HSE06 on r²SCAN geometries gives an In atom (neighbours O at 2.10, 2.17, 2.24, 2.24, 2.25 and 2.40 Å; nearest metal Ga at 3.06 Å; 4.6 Å from the defect) at an O vacancy (charge +1; the missing O was bonded to 3 In and 1 Ga; nearest metals Ga at 1.8 Å, In at 2.3 Å, In at 2.6 Å, In at 2.7 Å and In at 3.7 Å) in amorphous In-Ga-Zn oxide (In:Ga:Zn = 3:2:1) (remark: not checked against measurements; a learned potential made the glass; this method's Ga and In couplings were 30 to 70% too small in two measured radicals; the isotropic part lacks core polarization; this form is never the stable one in HSE06) an isotropic hyperfine constant A_iso of ¹¹⁵In of 95.0 MHz, a principal hyperfine parameter A_ii of ¹¹⁵In (smallest in magnitude) of 94.0 MHz, a ¹¹⁵In HFCC (intermediate-magnitude principal component) of 94.0 MHz and a principal hyperfine parameter A_ii of ¹¹⁵In (largest in magnitude) of 99.0 MHz.
HSE06 on r²SCAN geometries gives an In atom (neighbours O at 2.11, 2.19, 2.21, 2.24, 2.28, 2.50 and 2.53 Å; nearest metal In at 3.10 Å; 5.0 Å from the defect) at an O vacancy holding two H (charge +1; as H2; the missing O was bonded to 1 In and 2 Ga; nearest metals Ga at 1.8 Å, In at 2.1 Å, Ga at 3.0 Å, Ga at 3.0 Å and Ga at 3.2 Å) in amorphous indium-gallium oxide (1:1 In:Ga) (remark: not checked against measurements; a learned potential made the glass; it may ionize in a larger cell; this method's Ga and In couplings were 30 to 70% too small in two measured radicals; the isotropic part lacks core polarization; this form is never the stable one in HSE06) an isotropic hyperfine constant A_iso of ¹¹⁵In of 168 MHz, a principal hyperfine parameter A_ii of ¹¹⁵In (smallest in magnitude) of 166 MHz, a ¹¹⁵In HFCC (intermediate-magnitude principal component) of 166 MHz and a principal hyperfine parameter A_ii of ¹¹⁵In (largest in magnitude) of 172 MHz.
HSE06 on r²SCAN geometries predicts that an In atom (neighbours O at 2.06, 2.09, 2.14, 2.21 and 2.35 Å; nearest metal Ga at 2.92 Å; 2.71 Å from the defect) at an O vacancy (charge +1; the missing O was bonded to 3 In and 1 Zn; nearest metals In at 2.1 Å, In at 2.3 Å, Zn at 2.6 Å, In at 2.7 Å and Zn at 2.9 Å) in In-Ga-Zn oxide (amorphous, 3:1:1 metal atomic ratio) (remark: not checked against measurements; a learned potential made the glass; it may ionize in a larger cell; this method's Ga and In couplings were 30 to 70% too small in two measured radicals; the isotropic part lacks core polarization; this form is never the stable one in HSE06) has an isotropic hyperfine constant A_iso of ¹¹⁵In of 247 MHz, a principal hyperfine parameter A_ii of ¹¹⁵In (smallest in magnitude) of 244 MHz, a ¹¹⁵In HFCC (intermediate-magnitude principal component) of 245 MHz and a principal hyperfine parameter A_ii of ¹¹⁵In (largest in magnitude) of 253 MHz.
DFT-r2SCAN gives an In atom (neighbours O at 2.04, 2.05, 2.11, 2.20 and 2.36 Å; nearest metal Zn at 3.06 Å; 4.36 Å from the defect) at interstitial H (charge 0; as H on metal; nearest metals Zn at 1.8 Å, In at 2.1 Å, In at 2.7 Å, Ga at 3.2 Å and In at 3.5 Å) in amorphous InGaZnO4 (cooled at 270 K/ps) (remark: a learned potential made the glass; the structure isn't a minimum in HSE06; this method's Ga and In couplings were 30 to 70% too small in two measured radicals; the isotropic part lacks core polarization; this form is never the stable one in HSE06) an isotropic hyperfine constant A_iso of ¹¹⁵In of -40.7 MHz, a principal hyperfine parameter A_ii of ¹¹⁵In (smallest in magnitude) of -38.7 MHz, a ¹¹⁵In HFCC (intermediate-magnitude principal component) of -41.2 MHz and a principal hyperfine parameter A_ii of ¹¹⁵In (largest in magnitude) of -42.3 MHz.
LAK on r²SCAN geometries gives an In atom (neighbours O at 2.10, 2.12, 2.16, 2.18 and 2.41 Å; nearest metal In at 3.27 Å; 3.98 Å from the defect) at an O vacancy (charge +1; the missing O was bonded to 4 In; nearest metals In at 1.7 Å, In at 2.4 Å, In at 2.5 Å, In at 2.8 Å and Zn at 3.6 Å) in amorphous indium-zinc oxide (2:1 In:Zn) (remark: not checked against measurements; a learned potential made the glass; it may ionize in a larger cell; the isotropic part lacks core polarization; this form is never the stable one in HSE06) an isotropic hyperfine constant A_iso of ¹¹⁵In of 61.0 MHz, a principal hyperfine parameter A_ii of ¹¹⁵In (smallest in magnitude) of 55.0 MHz, a ¹¹⁵In HFCC (intermediate-magnitude principal component) of 56.0 MHz and a principal hyperfine parameter A_ii of ¹¹⁵In (largest in magnitude) of 71.0 MHz.
LAK on r²SCAN geometries gives an In atom (neighbours O at 2.10, 2.12, 2.15, 2.17, 2.25 and 2.32 Å; nearest metal Ga at 2.91 Å; 5.04 Å from the defect) at an O vacancy (charge +1; the missing O was bonded to 1 In, 1 Ga and 1 Zn; nearest metals Zn at 1.7 Å, Ga at 1.9 Å, In at 2.6 Å, Ga at 3.0 Å and Ga at 3.0 Å) in In-Ga-Zn oxide (amorphous, 1:3:2 metal atomic ratio) (remark: not checked against measurements; a learned potential made the glass; the isotropic part lacks core polarization; this form is never the stable one in HSE06) an isotropic hyperfine constant A_iso of ¹¹⁵In of 60.2 MHz, a principal hyperfine parameter A_ii of ¹¹⁵In (smallest in magnitude) of 57.7 MHz, a ¹¹⁵In HFCC (intermediate-magnitude principal component) of 57.9 MHz and a principal hyperfine parameter A_ii of ¹¹⁵In (largest in magnitude) of 65.1 MHz.
HSE06 on r²SCAN geometries predicts that an In atom (neighbours O at 2.03, 2.04, 2.14, 2.26 and 2.33 Å; nearest metal Zn at 2.93 Å; 2.46 Å from the defect) at an O vacancy holding one H (charge 0; as H on metal; the missing O was bonded to 3 In and 1 Zn; nearest metals Zn at 1.9 Å, In at 2.5 Å, Zn at 2.6 Å, In at 2.6 Å and In at 2.8 Å) in In-Ga-Zn oxide (amorphous, 5:1:6 metal atomic ratio) (remark: not checked against measurements; a learned potential made the glass; the structure isn't a minimum in HSE06; it may ionize in a larger cell; this method's Ga and In couplings were 30 to 70% too small in two measured radicals; the isotropic part lacks core polarization; this form is never the stable one in HSE06) has an isotropic hyperfine constant A_iso of ¹¹⁵In of 226 MHz, a principal hyperfine parameter A_ii of ¹¹⁵In (smallest in magnitude) of 221 MHz, a ¹¹⁵In HFCC (intermediate-magnitude principal component) of 222 MHz and a principal hyperfine parameter A_ii of ¹¹⁵In (largest in magnitude) of 234 MHz.
DFT-r2SCAN gives an In atom (neighbours O at 2.10, 2.12, 2.14, 2.22, 2.26 and 2.28 Å; nearest metal Ga at 2.93 Å; 4.94 Å from the defect) at an O vacancy (charge +1; the missing O was bonded to 3 In and 1 Zn; nearest metals In at 2.0 Å, In at 2.3 Å, Zn at 2.4 Å, In at 2.4 Å and Zn at 3.2 Å) in In-Ga-Zn oxide (amorphous, 4:1:1 metal atomic ratio) (remark: not checked against measurements; a learned potential made the glass; it may ionize in a larger cell; this method's Ga and In couplings were 30 to 70% too small in two measured radicals; the isotropic part lacks core polarization; this form is never the stable one in HSE06) an isotropic hyperfine constant A_iso of ¹¹⁵In of 98.0 MHz, a principal hyperfine parameter A_ii of ¹¹⁵In (smallest in magnitude) of 96.0 MHz, a ¹¹⁵In HFCC (intermediate-magnitude principal component) of 96.0 MHz and a principal hyperfine parameter A_ii of ¹¹⁵In (largest in magnitude) of 103 MHz.
LAK on r²SCAN geometries gives an In atom (neighbours O at 2.11, 2.19, 2.20, 2.22 and 2.40 Å; nearest metal In at 3.06 Å; 2.1 Å from the defect) with the most spin in its sphere at an O vacancy (charge +1; the missing O was bonded to 3 In and 1 Ga; nearest metals In at 2.1 Å, In at 2.1 Å, Ga at 2.4 Å, In at 2.6 Å and In at 3.6 Å) in amorphous indium-gallium oxide (3:1 In:Ga) (remark: not checked against measurements; a learned potential made the glass; it may ionize in a larger cell; the isotropic part lacks core polarization; this form is never the stable one in HSE06) an isotropic hyperfine constant A_iso of ¹¹⁵In of 2230 MHz, a principal hyperfine parameter A_ii of ¹¹⁵In (smallest in magnitude) of 2166 MHz, a ¹¹⁵In HFCC (intermediate-magnitude principal component) of 2169 MHz and a principal hyperfine parameter A_ii of ¹¹⁵In (largest in magnitude) of 2356 MHz.
DFT-r2SCAN predicts that an In atom (neighbours O at 2.00, 2.07, 2.11, 2.23 and 2.24 Å; nearest metal In at 3.18 Å; 3.2 Å from the defect) at interstitial H (charge 0; as H on metal; nearest metals Zn at 1.7 Å, Zn at 1.8 Å, Zn at 2.8 Å, Zn at 2.9 Å and In at 2.9 Å) in amorphous indium-zinc oxide (1:3 In:Zn) (remark: a learned potential made the glass; the structure isn't a minimum in HSE06; this method's Ga and In couplings were 30 to 70% too small in two measured radicals; the isotropic part lacks core polarization; this form is never the stable one in HSE06) has an isotropic hyperfine constant A_iso of ¹¹⁵In of -25.8 MHz, a principal hyperfine parameter A_ii of ¹¹⁵In (smallest in magnitude) of -24.9 MHz, a ¹¹⁵In HFCC (intermediate-magnitude principal component) of -25.5 MHz and a principal hyperfine parameter A_ii of ¹¹⁵In (largest in magnitude) of -27.0 MHz.
LAK on r²SCAN geometries gives an In atom (neighbours O at 2.05, 2.12, 2.15 and 2.24 Å; nearest metal Ga at 3.06 Å; 1.89 Å from the defect) with the most spin in its sphere at an O vacancy (charge +1; the missing O was bonded to 4 In; nearest metals In at 1.9 Å, In at 2.1 Å, In at 2.3 Å, In at 2.5 Å and Ga at 3.4 Å) in amorphous In-Ga oxide (In:Ga = 2:1) (remark: not checked against measurements; a learned potential made the glass; it may ionize in a larger cell; the isotropic part lacks core polarization; this form is never the stable one in HSE06) an isotropic hyperfine constant A_iso of ¹¹⁵In of 1427 MHz, a principal hyperfine parameter A_ii of ¹¹⁵In (smallest in magnitude) of 1389 MHz, a ¹¹⁵In HFCC (intermediate-magnitude principal component) of 1390 MHz and a principal hyperfine parameter A_ii of ¹¹⁵In (largest in magnitude) of 1503 MHz.
DFT-r2SCAN predicts that an In atom (neighbours O at 2.06, 2.13, 2.18, 2.18 and 2.19 Å; nearest metal Zn at 2.94 Å; 4.95 Å from the defect) at an O vacancy (charge +1; the missing O was bonded to 1 In and 3 Zn; nearest metals Zn at 1.3 Å, Zn at 1.7 Å, Zn at 2.3 Å, In at 2.6 Å and Zn at 3.3 Å) in amorphous indium-zinc oxide (1:5 In:Zn) (remark: not checked against measurements; a learned potential made the glass; it may ionize in a larger cell; this method's Ga and In couplings were 30 to 70% too small in two measured radicals; the isotropic part lacks core polarization; this form is never the stable one in HSE06) has an isotropic hyperfine constant A_iso of ¹¹⁵In of 96.0 MHz, a principal hyperfine parameter A_ii of ¹¹⁵In (smallest in magnitude) of 94.0 MHz, a ¹¹⁵In HFCC (intermediate-magnitude principal component) of 94.0 MHz and a principal hyperfine parameter A_ii of ¹¹⁵In (largest in magnitude) of 101 MHz.